First-principles data

[r²SCAN] Y₃AgSiS₇ (P6₃), at 300 K: κ_ph = 1.7 W m-1 K-1, κ_L (isotopically pure) = 1.8 W m-1 K-1, polycrystalline lattice thermal conductivity (100 nm grain size) = 1.4 W m-1 K-1, thermal diffusivity of the lattice = 0.96 mm²/s, isochoric volumetric heat capacity = 1.80 MJ/(m³ K), heat-capacity-weighted anharmonic linewidth-to-frequency ratio in percent = 2.6